Calculated properties

Q: What does r2SCAN meta-GGA give for LiSr6Ru2O12 (space group C2/m)?
A: The calculated bandgap energy is 0.00 eV.

Task: estimate the HSE06 hybrid DFT result for C10H8N6O4Tl2 (space group P2_1/c).
Answer: calculated bandgap energy 3.28 eV

Task: estimate the HSE06 hybrid DFT result for RbMgHF2 (space group P4/mmm).
Answer: calculated bandgap energy 6.92 eV

Task: estimate the HSE06 hybrid DFT result for NbOF3 (space group P-42_1m).
Answer: calculated bandgap energy 5.54 eV

Task: estimate the HSE06 hybrid DFT result for RbLiCoCl4 (space group P2_1/m).
Answer: calculated bandgap energy 4.50 eV

Q: What does r2SCAN+rVV10 give for Ba3PdAs (space group P2_1/c)?
A: The calculated bandgap energy is 0.00 eV.

Task: estimate the HSE06 hybrid DFT result for TlMgBr2Cl (space group P4/mmm).
Answer: calculated bandgap energy 4.37 eV

Task: estimate the HSE06 hybrid DFT result for Rb4HI2Cl (space group P2/m).
Answer: calculated bandgap energy 4.60 eV

Q: What does HSE06 hybrid DFT give for AuNb8Se20 (space group C2/m)?
A: The calculated bandgap energy is 0.00 eV.

Q: What does r2SCAN meta-GGA give for La3ZnSn3 (space group C2/m)?
A: The calculated bandgap energy is 0.00 eV.

Q: What does r2SCAN+rVV10 give for Sr3GeAs4 (space group Pnma)?
A: The calculated bandgap energy is 0.86 eV.

Q: What does r2SCAN meta-GGA give for BaCu3S3 (space group R-3)?
A: The calculated bandgap energy is 0.00 eV.

Q: What does r2SCAN+rVV10 give for Rb3Y2ThS6 (space group C2/m)?
A: The calculated bandgap energy is 0.00 eV.

Task: estimate the HSE06 hybrid DFT result for PrAsTe (space group Pnma) (remark: 4f levels left out).
Answer: calculated bandgap energy 0.44 eV

Task: estimate the r2SCAN meta-GGA result for LaCoZn3 (space group P2_1/m).
Answer: calculated bandgap energy 0.00 eV

Task: estimate the HSE06 hybrid DFT result for RhHf3S6 (space group R-3).
Answer: calculated bandgap energy 0.00 eV

Q: What does HSE06 hybrid DFT give for Tl2TcBr2Cl4 (space group I4/mmm)?
A: The calculated bandgap energy is 2.66 eV.

Q: What does HSE06 hybrid DFT give for CaGa2O(BO3)2 (space group R32)?
A: The calculated bandgap energy is 5.76 eV.

Q: What does HSE06 hybrid DFT give for RbCrUO6(OH)·H2O (space group P21/c)?
A: The calculated bandgap energy is 3.85 eV.

Q: What does HSE06 hybrid DFT give for LaCoAsN (space group P4/nmm)?
A: The calculated bandgap energy is 0.00 eV.

Task: estimate the r2SCAN meta-GGA result for Ni4Pt5Ag (space group P4/mmm).
Answer: calculated bandgap energy 0.00 eV

Task: estimate the HSE06 hybrid DFT result for K2Ag2HgCl6 (space group C2/m).
Answer: calculated bandgap energy 3.24 eV

Task: estimate the HSE06 hybrid DFT result for C13H12F3IN2 (space group P-1).
Answer: calculated bandgap energy 4.38 eV

Q: What does HSE06 hybrid DFT give for GeN4H10F6 (space group P2_1/c)?
A: The calculated bandgap energy is 6.99 eV.